First-principles data

a cluster of 3 zinc atoms on hydroxylated monoclinic HfO$_{2}$($\bar{1}$11) with 2.3 terminal OH per nm² and 2.3 bridging OH per nm² (lowest-energy structure found, unreacted with the surface) was studied in DFT (PBEsol) (remark: the same calculation in r2SCAN+rVV10 missed its lab check), where its energy per atom to break the cluster up completely into isolated adatoms on the surface equals 0.11 eV, its adatom detachment energy (one atom, final state an isolated adatom) equals 0.20 eV, its excess energy per atom relative to the bulk metal equals 1.15 eV and its mean adsorption energy per atom relative to free atoms (positive = exothermic) equals 0.43 eV. Mg at one outermost-plane Si site of the Si-terminated C49-TiSi$_{2}$(021) slab (axes a < c < b) was studied in BEEF-vdW on rescaled rev-vdW-DF2 geometries (remark: the same calculation in rev-vdW-DF2 missed its lab check on pure metals; the real surface would probably be partly covered by its own adatoms; metastable, as the impurity lies lower away from the site), where its E$_{f}$(Mg_Si) with respect to solid Mg and Si equals 0.09 eV and its seg. energy (ref. like site at depth 5.4 Å, negative favors this site) equals -1.20 eV. A defect pair of a C-for-As substitution and As on the Ga site ($\mathrm{C_{As}}$–$\mathrm{As_{Ga}}$) in GaAs (gallium monoarsenide) (net charge +1 e) was studied in r2SCAN meta-GGA (remark: such values missed their lab check, which had only other elements; one k-point can split like atoms by about 0.3 eV), where its initial-state Ga 2p core-level binding-energy shift relative to the perfect crystal, averaged over 3 atoms 2.6 Å from the defect center equals 0.37 eV and its initial-state Ga 2p core-level binding-energy shift relative to the perfect crystal, averaged over 3 atoms 5.2 Å from the defect center equals 0.41 eV. Within RPBE on rescaled r²SCAN geometries, cleavage through a sheet of Ru on Cu sites in the (100) plane of Cu (Fm-3m) (3.92 Ru per nm² or 1 per 4 primitive cells of the plane, neutral cell, cut between atomic planes 1.79 Å apart) (remark: not checked against measurements; may be of another magnetic state) is found to have a change in unrelaxed cleavage energy per Ru atom with respect to the pristine crystal of 0.69 eV, an ideal cleavage strength (rigid separation, estimated at the opening where the r2SCAN stress peaks) of 21.1 GPa and a relative change in maximum cleavage stress with respect to the pristine crystal, estimated at the separation where the r²SCAN traction peaks of 15.6 %. Within binary-encounter-Bethe (BEB) theory on G0W0 levels//ωB97X-D3(BJ), gaseous MoOCl(OMe) (name: chloro(methoxo)oxomolybdenum) (remark: not checked against measurements) is found to have a peak value of the total electron ionisation cross-section Q$_{ion}$ of 14.6 Å² and an electron energy E$_{max}$ at peak ionization cross section of 80 eV. Within r2SCAN meta-GGA, Si on the Co site at the coincidence interface between B20 CoSi(001) and N-terminated TiN(111) (antisite coverage of 1 per 1.15 nm², lattice matching 6:15 (surface cells), θ = 0°, ε(TiN) = 1.5%, -2.4%) (remark: not checked against measurements; an idealized interface, with no sites tried inside the TiN; r2SCAN probably overstates its magnetism; may not be fully relaxed; the host has moments that may be an artifact; the interface was relaxed in a higher electronic state) is found to have a free-surface segregation energy of an antisite atom from a substitutional site in bulk CoSi to the CoSi fracture surface (negative if bound) of -2.13 eV. Within HSE06 hybrid DFT, Zn_Hf defect near the interface between amorphous HfO$_{2}$ and the amorphous InGa$_{3}$Zn$_{2}$O$_{8}$ beneath it (5.6 Å deep in the a-HfO$_{2}$ layer measured from interface 2, bonded to 7 O) (remark: one site in one model; includes a wider rearrangement of the stack; involves a charge at which the stack's own anions bond to each other; not converged with the cell's size; this method missed its lab check; includes rebonding) is found to have a mass-weighted distortion ΔQ (0/-2) of 13.6 amu^½ Å. Within r2SCAN meta-GGA, Hf$_{0.5}$Zr$_{0.5}$O$_{2}$:Sr (Pca2₁, 3.12% cation-site substitution, 1.56% of O sites vacant for charge balance) (film orientation (111), biaxial strain +2%, one Zr$_{16}$Hf$_{15}$SrO$_{63}$ SQS, switching path: uniform, polar ↔ spacer layer swap) (remark: not checked against measurements) is found to have a relative energy of the reversed state (initial state = 0, dopants not redistributed) of 10.3 meV per formula unit and a c-axis spontaneous polarization, half the polarization change on switching of 42.4 μC/cm2. An O atom (of a hydroxyl; neighbours Ga at 1.88 Å (which has 3 O), Ga at 1.90 Å (4 O); H at 1.013 Å; 1.01 Å from the defect) at an O vacancy holding two H (charge +2; as one H on metal and a hydroxyl; the missing O was bonded to 1 In and 2 Ga; nearest metals Ga at 1.8 Å, Ga at 1.9 Å, In at 2.5 Å, Ga at 3.2 Å and Ga at 3.6 Å) in a-InGaO (In:Ga = 1:5) was studied in LAK on r²SCAN geometries (remark: such values missed their lab check; a learned potential made the glass), where its C_Q (e²qQ/h) of ¹⁷O equals 6.14 MHz and its η$_{Q}$ equals 0.41. the reaction MeCpH* → (MeCp)* + H* on Si-terminated ZrSi2(021) (axes c < a < b) (MeCpH: 1-methylcyclopentadiene) was studied in rev-vdW-DF2 (remark: not checked against measurements), where its Δ$_{r}$E for separately adsorbed species equals -0.14 eV. Within r2SCAN meta-GGA, an O atom (bonded to 1 In, 1 Ga and 1 Zn; to 2 In, 1 Ga and 1 Zn without the defect; 2.63 Å from the defect) at an O vacancy with one H 3.1 Å away (charge -1; as H on metal; the missing O was bonded to 1 In, 1 Ga and 2 Zn; the metals nearest to the vacant site are In at 1.7 Å, In at 2.1 Å, Zn at 2.2 Å, Ga at 2.7 Å and Zn at 3.2 Å) in amorphous mixed oxide of indium, gallium and zinc in the atomic proportions 1:1:2 (remark: not checked against measurements; a learned potential made the glass; metals trap two of the electrons, and in HSE06 such forms are almost never as stable as charge +1; includes a lasting rearrangement of the glass; without the cell's charged background, about 0.2 eV higher per unit of positive charge; with the core hole its sign may differ) is found to have an initial-state chemical shift of the O 1s binding energy from its mean in the defect-free film of -0.20 eV and an initial-state contribution to the O 1s binding energy shift, referenced to the same atom with no defect present of -0.27 eV. Within optB88-vdW on rev-vdW-DF2 geometries, an ordered monolayer of the thiol C8H18S (R-SH → RS* + ½ H2, R = octyl) on bare WC(0001), ending in W (4.55 molecules per nm², 1 per cell) (remark: not checked against measurements; noisy by about 0.05 eV) is found to have a work function of the surface without the monolayer of 5.07 eV.